Computed values

B4C3ScZr4 in P-3m1, No. 164 / r²SCAN / r2SCAN plasma frequency 3.14 eV / ρ(300 K) for 8 nm × 8 nm wire from r2SCAN 48.6 μΩ-cm / ρ_ph(77 K) from Ziman's formula with r2SCAN 0.93 μΩ-cm / τ_Drude (300 K, r2SCAN) 23.6 fs / phonon-limited temperature coefficient of resistivity α (300 K) 0.512 % per K / resistivity ratio of the least conductive to the most conductive direction at the r2SCAN level 1.32
B4CScZr2 in P6_3/mmc, No. 194 / r²SCAN / r2SCAN plasma frequency 4.09 eV / ρ(300 K) for 8 nm × 8 nm wire from r2SCAN 25.1 μΩ-cm / ρ_ph(77 K) from Ziman's formula with r2SCAN 0.47 μΩ-cm / τ_Drude (300 K, r2SCAN) 23.3 fs / phonon-limited temperature coefficient of resistivity α (300 K) 0.535 % per K / resistivity ratio of the least conductive to the most conductive direction at the r2SCAN level 1.13
NiPd3Si4 in P2_1/m, No. 11 / r²SCAN / r2SCAN plasma frequency 5.08 eV / ρ(300 K) for 8 nm × 8 nm wire from r2SCAN 21.3 μΩ-cm / ρ_ph(77 K) from Ziman's formula with r2SCAN 2.52 μΩ-cm / τ_Drude (300 K, r2SCAN) 11.4 fs / phonon-limited temperature coefficient of resistivity α (r2SCAN, 300 K) 0.370 % per K / resistivity ratio of the least conductive to the most conductive direction at the r2SCAN level 1.44
Dy6S8Tm in Fm-3m, No. 225 / r²SCAN / r2SCAN plasma frequency 4.69 eV / ρ(300 K) for 8 nm × 8 nm wire from r2SCAN 39.1 μΩ-cm / phonon-limited electrical resistivity at 77 K from the Ziman formula 5.31 μΩ-cm / τ_Drude (300 K, r2SCAN) 7.6 fs / phonon-limited temperature coefficient of resistivity α (r2SCAN, 300 K) 0.357 % per K / resistivity ratio of the least conductive to the most conductive direction at the r2SCAN level 1.00
BiHf4S3 in P-6m2, spin-orbit: if heavy / the bands' velocities (r2SCAN, with PBEsol's spin-orbit correction) / r2SCAN plasma frequency 2.76 eV
HfPd6Sc in Fm-3m, No. 225, spin-orbit: if heavy / the bands' velocities (r2SCAN, with PBEsol's spin-orbit correction) / r2SCAN plasma frequency 3.88 eV
PtZn4 in I4/m, No. 87 / r²SCAN / r2SCAN plasma frequency 6.70 eV / ρ(300 K) for 8 nm × 8 nm wire from r2SCAN 21.3 μΩ-cm / ρ_ph(77 K) from Ziman's formula with r2SCAN 2.09 μΩ-cm / τ_Drude (300 K, r2SCAN) 10.3 fs / phonon-limited temperature coefficient of resistivity α (r2SCAN, 300 K) 0.348 % per K / electrical resistivity anisotropy ratio (max/min) 1.10
HfOZr2 in Pnna, No. 52 / r²SCAN / r2SCAN plasma frequency 2.88 eV / ρ(300 K) for 8 nm × 8 nm wire from r2SCAN 26.0 μΩ-cm / ρ_ph(77 K) from Ziman's formula with r2SCAN 7.00 μΩ-cm / τ_Drude (300 K, r2SCAN) 12.5 fs / phonon-limited temperature coefficient of resistivity α (r2SCAN, 300 K) 0.370 % per K / resistivity ratio of the least conductive to the most conductive direction at the r2SCAN level 7.86
Ag3Au2K in P6/mmm, No. 191, spin-orbit: if heavy / the bands' velocities (r2SCAN, with PBEsol's spin-orbit correction) / r2SCAN plasma frequency 5.86 eV
Ir4ZnAl3 in Im-3m, spin-orbit: if heavy / the bands' velocities (r2SCAN, with PBEsol's spin-orbit correction) / r2SCAN plasma frequency 5.35 eV
B4BiHf4S in P-6m2, No. 187, spin-orbit: if heavy / the bands' velocities (r2SCAN, with PBEsol's spin-orbit correction) / r2SCAN plasma frequency 4.19 eV
HoV6Sn6 in P6/mmm / r²SCAN / r2SCAN plasma frequency 1.90 eV / ρ(300 K) for 8 nm × 8 nm wire from r2SCAN 123.3 μΩ-cm / phonon-limited electrical resistivity at 77 K from the Ziman formula 19.57 μΩ-cm / τ_Drude (300 K, r2SCAN) 15.6 fs / phonon-limited temperature coefficient of resistivity α (r2SCAN, 300 K) 0.343 % per K / resistivity ratio of the least conductive to the most conductive direction at the r2SCAN level 2.30
As2ThY in I4_1/amd, No. 141 / the bands' velocities (r2SCAN, with PBEsol's spin-orbit correction) / r2SCAN plasma frequency 4.57 eV
beta-tin / the bands' velocities (r2SCAN, with PBEsol's spin-orbit correction) / r2SCAN plasma frequency 8.88 eV
AlCuDy in P-62m, No. 189 / r²SCAN / r2SCAN plasma frequency 3.84 eV / ρ(300 K) for 8 nm × 8 nm wire from r2SCAN 36.6 μΩ-cm / ρ_ph(77 K) from Ziman's formula with r2SCAN 6.26 μΩ-cm / τ_Drude (300 K, r2SCAN) 9.3 fs / phonon-limited temperature coefficient of resistivity α (r2SCAN, 300 K) 0.358 % per K / resistivity ratio of the least conductive to the most conductive direction at the r2SCAN level 1.37
ErNi6Si4 in P-6m2, No. 187 / r²SCAN / r2SCAN plasma frequency 3.49 eV / ρ(300 K) for 8 nm × 8 nm wire from r2SCAN 25.9 μΩ-cm / ρ_ph(77 K) from Ziman's formula with r2SCAN 3.01 μΩ-cm / τ_Drude (300 K, r2SCAN) 16.1 fs / phonon-limited temperature coefficient of resistivity α (300 K) 0.389 % per K / resistivity ratio of the least conductive to the most conductive direction at the r2SCAN level 1.78